At the HSE06 hybrid DFT level, AgZn2MnSe4 [I-42m] shows a theoretical spin-resolved band gap (one channel) of 2.91 eV.

At the r2SCAN meta-GGA level, MnAu [P4/mmm] shows a reflectance at a wavelength of 450 nm of 43 %, a reflectance at a wavelength of 550 nm of 46 %, a reflectance at a wavelength of 633 nm of 49 % and a reflectance at a wavelength of 650 nm of 49 %.

According to r2SCAN meta-GGA, BaMg3Ni [Pm-3m] has an interband contribution to ε_2 at 0.5 eV of 19, an interband contribution to ε_2 at 0.75 eV of 15, an interband contribution to ε_2 at 1 eV of 7.8, an interband contribution to ε_2 at 1.25 eV of 10, an interband contribution to ε_2 at 1.5 eV of 11 and an interband contribution to ε_2 at 2 eV of 18.

At the r2SCAN meta-GGA level, La4Al3O10 [I4/mmm] shows a La-5d N(E_F) per eV per La atom of 0.36, a La-4f N(E_F) per eV per La atom of 0.17, an Al-3p N(E_F) per eV per Al atom of 0.001 and an O-2p N(E_F) per eV per O atom of 0.022.

According to r2SCAN meta-GGA, Nb2Pd3Cu [P4/mmm] has a principal component of the electric field gradient at the niobium site of -0.94 ×10²¹ V/m², an EFG asymmetry parameter η at the Nb site of 0.00, an abs(C_Q) for Nb of 7.30 MHz, a highest nuclear quadrupole resonance frequency of niobium of 1.22 MHz, a principal component of the electric field gradient at the copper site of 0.12 ×10²¹ V/m² and an EFG asymmetry parameter η at the Cu site of 0.00.

According to r2SCAN meta-GGA, BaPa4O10 [I4/mmm] has an interband contribution to ε_2 at 3 eV of 0.20 and an interband contribution to ε_2 at 5 eV of 5.1.

At the r²SCAN+rVV10 level, Sr3YSe4 [Cmmm] shows a shortest Y–Se distance of 2.94 angstrom and a shortest Sr–Se distance of 3.04 angstrom.

At the r2SCAN meta-GGA level, Sr2Rh5Zn5 [Pmmm] shows an average volume of strontium atoms by Bader partitioning of 17.7 Å³, an average volume of rhodium atoms by Bader partitioning of 20.7 Å³ and an average volume of zinc atoms by Bader partitioning of 14.0 Å³.

At the r2SCAN meta-GGA level, Pt7Ga3 [C2/m] shows an interband contribution to ε_2 at 0.5 eV of 61, an interband contribution to ε_2 at 0.75 eV of 64, an interband contribution to ε_2 at 1 eV of 47, an interband contribution to ε_2 at 1.25 eV of 35, an interband contribution to ε_2 at 1.5 eV of 30 and an interband contribution to ε_2 at 2 eV of 25.

According to r²SCAN+U, Na3Cr(CO3)(PO4) [P2_1/m] has a shortest C–O distance of 1.28 angstrom, a shortest P–O distance of 1.52 angstrom, a shortest Cr–O distance of 2.04 angstrom and a shortest Na–O distance of 2.26 angstrom.

According to r2SCAN meta-GGA, MgMnPdAu [F-43m] has a magnitude of the Mn spin magnetic moment with spin-orbit coupling of 4.22 Bohr magnetons.

At the r2SCAN meta-GGA level, V2Co2Rh [P4/mbm] shows a shortest V–Co distance of 2.31 angstrom and a shortest Co–Rh distance of 2.60 angstrom.